{"formula": "the gas-phase reaction As(NEt2)3 + NH3 → As(NH2)(NEt2)2 + HNEt2", "xc": "r2SCAN-D4//PBE0-D3(BJ)", "remark": "not checked against measurements", "298 K reaction enthalpy [kJ mol⁻¹]": 1.4}
{"formula": "gas-phase reaction AlCl3 + H2O → AlCl2(OH) + HCl", "xc": "CCSD(T)//PBE0-D3(BJ)", "remark": "not checked against measurements", "298 K reaction enthalpy [kJ mol⁻¹]": 14.1}
{"formula": "gas-phase reaction Al(CH3CH(CH3)O)(CH3)2 + SiH3NHSiH3 → Al(N(SiH3)2)(CH3)2 + CH3CH(CH3)OH", "case": "second reactant: a molecular model of an imide bridge; surface modeled: silicon nitride", "xc": "PW6B95-D3(BJ)//ωB97X-D3(BJ)", "remark": "not checked against measurements", "ΔHr(T = 298 K) [kJ mol⁻¹]": 29.6}
{"formula": "the gas-phase reaction CH2CCHC(CH2)OH → CH2C(OH)CHCCH + H", "xc": "r2SCAN-D4//PBE0-D3(BJ)", "remark": "not checked against measurements", "ΔHr(T = 298 K) [kJ mol⁻¹]": 331.9}
{"formula": "gas-phase proton-transfer reaction Al(CH3)2Cl + HCOOH → Al(HCOO)(CH3)2 + HCl", "xc": "CCSD(T)//ωB97X-D3(BJ)", "ΔHr(T = 298 K) [kJ mol⁻¹]": -42.8}
{"formula": "gas-phase reaction Hf(N(CH3)2)3Cp + cyclo[NHSiH2NHSiH2] → Hf(cyclo[NSiH2NHSiH2])(N(CH3)2)2Cp + HN(CH3)2", "case": "second reactant: a molecular model of a silazane ring of two Si; surface modeled: silicon nitride", "xc": "PBE0-D3(BJ)//ωB97X-D3(BJ)", "remark": "not checked against measurements; a structure keeps a stray imaginary mode", "ΔHr(T = 298 K) [kJ mol⁻¹]": -41.4}
{"formula": "gas-phase reaction CH3NHCCH → CHCNH + CH3", "xc": "RPBE//PBE0-D3(BJ)", "ΔHr(T = 298 K) [kJ mol⁻¹]": 230.2}
{"formula": "gas-phase reaction VI4 + NH3 → VI3(NH2) + HI", "xc": "ωB97M(2)//PBE0-D3(BJ)", "remark": "not checked against measurements", "298 K reaction enthalpy [kJ mol⁻¹]": 61.2}